Calculated properties

Experimentally, unstrained KNbO3 (Amm2) has an electronic permittivity of 4.69 and a refractive index of 2.33 (at 633 nm). PBEsol predicts that rhombohedral KNbO3 (+2% biaxial strain in the (10-10) plane) has a minimum optical phonon frequency ω_min at the Γ point (imaginary modes negative) of 134.1 1/cm, a relative permittivity ε_r (electronic contribution, averaged over directions) of 5.252 and a long-wavelength refractive index n_∞ averaged over polarisation directions of 2.292.

r2SCAN gives tetragonal Y4Rh2Co2BC (I4/mmm) a density of states within about 0.2 eV of the Fermi energy of 0.351 states/eV per atom, a spin polarization around the Fermi energy of -15.46 % and a maximum atom-resolved spin moment of 1.012 μ_B.

optB88-vdW gives tetragonal CS2 (P4_2/mnm) (at 1.5 GPa) a mean atomic volume of 23 Å^3/atom.

HSE06 predicts that stannite Cu2HgSiTe4 (I-42m) (at 4 GPa) has a ΔV/V of -6.400 %.

Measurements on MnPd2 (orthorhombic, Pnma) find an ordered moment of 4 μB (powder, for Mn, sample with 32 at% Mn, neutron diffraction). r2SCAN gives monoclinic MnPd2 (C2/m) a density of states within about 0.2 eV of the Fermi energy of 0.388 states/eV per atom and a maximum atom-resolved spin moment of 4.167 μ_B.

In experiments on unstrained GeS (Pnma), the refractive index is 3.267 (at 589 nm). rev-vdW-DF2 predicts that orthorhombic GeS (Pnma) (+3.6% shear strain between [010] and [001]) has an onset energy of strong light absorption (abs. coeff. 10/μm) of 1.798 eV, a R at 589 nm of 44.96 %, a 589 nm refractive index of 4.828, a 193 nm refractive index of 1.160 and an optical extinction coefficient at a wavelength of 193 nm of 2.547.

r2SCAN predicts that cubic TiMnCoGa (F-43m) (-1.6% biaxial strain in the (001) plane) (remark: doubtful) has a theoretical energy gap of 0.0 eV.

HSE06 predicts that monoclinic AgInSn (C2/m) (+2% uniaxial strain along [001], other dimensions held) (remark: doubtful: it relaxed to a cell whose proportions differ from the given one's by over 8%) has a density of states within about 0.2 eV of the Fermi energy of 0.415 states/eV per atom, an E(ε) − E(0) of 1.863 meV per atom and a tension-positive uniaxial stress of 1.037 GPa.

PBEsol gives CsCl-type FeSi (-1% uniaxial strain along [001]) a mean atomic volume of 10 Å^3/atom.

PET-OMat-S (machine-learned potential) gives Ti6PdIn (Pm-3) (at 1.5 GPa) a mean atomic volume of 17 Å^3/atom.

r2SCAN predicts that tetragonal Fe5Ge7 (I4mm) (remark: doubtful) has a net magnetic moment μ of 0.6 Bohr magnetons per atom.

rSCAN predicts that a sheet of Sn2PtS6 (remark: doubtful: it includes the strain energy of another functional's geometry) has an enthalpy of formation of -0.5 eV per atom.

PET-MAD-S 1.6 (machine-learned potential) predicts that rhombohedral PbIn2SnO6 (R-3) (at 6 GPa) has a mean atomic volume of 15 Å^3/atom.

HSE06 predicts that hexagonal Ti7P3 (P6_3mc) has a theoretical energy gap of 0.0 eV.

HSEsol gives orthorhombic CsKMoOF5 (Imm2) (+2% biaxial strain in the (010) plane) a theoretical energy gap of 3.3 eV.

PBEsol predicts that triclinic TaV3Cu2 (P-1) has a density of states within about 0.4 eV of the Fermi energy of 0.883 states/eV per atom and an energy relative to the Amm2 ordering of 2.804 meV per atom.